Within PET-OMAD-S+D3(BJ) (machine-learned potential), Bi$_6$Te$_5$Se (P3m1) ((0001) plane strained biaxially by -1%) is found to have a volume per atom of 30.7 Å³ per atom.

AlYIn2O6 (P3m1) (at 9 GPa) was studied in DFT-r2SCAN, where its volume per atom equals 11.3 Å³ per atom.